{"formula": "low-cristobalite SiO₂(101) carrying 4.9 single (Q³) SiOH groups per 100 Å²", "case": "reaction O-W(NtBu)2(NMe2)* + H2O + H2O → O-W(NtBu)2(OH)* + HNMe2 + H2O (co-reactant's ligand exchange; following O-H* + W(NtBu)2(NMe2)2 → O-W(NtBu)2(NMe2)* + HNMe2; the grafted W is bonded to one O of the surface), 1.63 nm² cell", "xc": "r²SCAN+rVV10", "H-O distance at the transition state (a bond that the reaction forms) [Å]": 1.45, "H-N distance at the transition state (a bond that the reaction forms) [Å]": 1.45, "W-O distance at the transition state (a bond that the reaction forms) [Å]": 2.18, "O-H distance at the transition state (a bond that the reaction breaks, shorter of two) [Å]": 1.05, "O-H distance at the transition state (a bond that the reaction breaks, longer of two) [Å]": 1.10, "W-N distance at the transition state (a bond that the reaction breaks) [Å]": 2.11}
{"formula": "dimerized silicon (100)-(2×1) with one Si–H bond per dimer atom", "case": "reaction Si-H* + Ta(OEt)5 → Si-Ta(OEt)4* + EtOH (ligand exchange on a hydrogen-ended surface), 1.18 nm² cell", "xc": "r²SCAN+rVV10", "remark": "crowded by its periodic images", "H-O distance at the transition state (a bond that the reaction forms) [Å]": 1.21, "Ta-Si distance at the transition state (a bond that the reaction forms) [Å]": 3.47, "Si-H distance at the transition state (a bond that the reaction breaks) [Å]": 1.88, "Ta-O distance at the transition state (a bond that the reaction breaks) [Å]": 2.12, "lower bound on the transition state's imaginary frequency [cm-1]": 929}
{"formula": "anatase TiO₂(101), bare", "case": "reaction NH3 → NH2* + H* (dissociative adsorption), 1.16 nm² cell", "xc": "r²SCAN+rVV10", "H-O distance at the transition state (a bond that the reaction forms) [Å]": 1.05, "N-Ti distance at the transition state (a bond that the reaction forms) [Å]": 2.02, "H-N distance at the transition state (a bond that the reaction breaks) [Å]": 1.73}